According to SCAN, In5AlN4AsP in Cm, monoclinic (remark: doubtful: it includes the strain energy of another functional's geometry) has a mixing enthalpy with respect to Cm In5AlN4P2 and Cm In5AlN4As2 of -0.585 meV/atom. According to PBEsol, Na2LiS3 in Amm2, orthorhombic has a directionally averaged hole effective mass (harmonic mean) of 0.873 m_e.